Simulation summary

A defect pair of substitutional Ga on the Zr site and substitutional Cl on the O site in baddeleyite (ZrO2) (charge -1, spin 1/2, on the O site with 3 Zr at a mean 2.09 Å, about C1 symmetry, nucleus: Cl with 1 Ga at 2.34 Å and 2 Zr at 2.51 to 2.54 Å, part of the defect, 2.51 Å from the atom with the most spin) was studied in DD-PBE0 on HSE06 geometries (remark: this charge is never the stable one), where its ³⁵Cl quadrupole coupling constant equals -17.0 MHz and its N↑ − N↓ in the atom's Voronoi cell equals 0.010 electrons.

A defect pair of substitutional Cl on the O site and substitutional Be on the Ga site in monoclinic Ga2O3 (charge +1, spin 1/2, on the Ga site with 4 O at a mean 1.84 Å and the O site with 3 Ga at a mean 1.91 Å, about C1 symmetry, nucleus: Cl with 1 Be at 2.15 Å and 2 Ga at 2.36 to 2.40 Å, part of the defect, 2.89 Å from the atom with the most spin) was studied in r2SCAN on HSE06 geometries, where its ³⁵Cl quadrupole coupling constant equals 15.4 MHz and its N↑ − N↓ in the atom's Voronoi cell equals 0.026 electrons.